Computed values

When a (100)-oriented orthorhombic Cu2GeSSe2 surface (Cmc2_1) (5.8 Å thin film) is calculated with r2SCAN meta-GGA, the EA is 4.3 eV. We ran r²SCAN+rVV10 on a (110)-oriented orthorhombic NbPdSi surface (Pnma) (4.9 Å thin film) and found that its DOS within ~0.2 eV of EF is 0.641 states/eV per atom. When a (100)-oriented tetragonal WMo2O6 surface (P4_2/mnm) (9.8 Å thin film) is calculated with GAM (remark: doubtful: it includes the strain energy of another functional's geometry), the surface formation energy is 1.0 J m-2. We ran r2SCAN meta-GGA on tetragonal SrAgGa6 (P4/mmm) and found that its ρ_calc is 6.291 g/cm³, its avg. NN distance rNN is 2.696 Å, its length of lattice vector a is 4.539 Å, its lattice parameter c is 7.863 Å and its average distance from Ga to its 5 nearest neighbors is 2.637 Å. When substitutional Au on the Cu site in tetragonal Ba2Sr2Cu (P4/mmm) (dopant: Au, 12.5%) is calculated with DFT (PBEsol), the DOS within ~0.4 eV of EF is 1.085 states/eV per atom. When a neutral Ni-on-Fe antisite defect in tetragonal FePdNi (I4mm) (27 atoms/cell) is calculated with r²SCAN+rVV10, the DOS within ~0.4 eV of EF is 0.684 states/eV per atom, the spin polarization near the Fermi level is -56.97 %, the net magnetic moment of the simulation cell (spin only) is 35.14 Bohr magnetons and the maximum spin magnetic moment on a single atom is 3.263 Bohr magnetons. We ran PBEsol+DMFT on substitutional Cu on the Zn site in tetragonal Hf2Co2Pt2ZnAl (P-4m2) (1 out of 4) and found that its highest long-lived on-site d-electron moment in the paramagnetic (PM) phase is 0.875 Bohr magnetons and its maximum instantaneous local moment of a d shell is 1.549 Bohr magnetons. When a (001)-oriented cubic MgTi4O8 surface (F-43m) (4.2 Å thin film) is calculated with r2SCAN meta-GGA, the electron work function is 3.1 eV.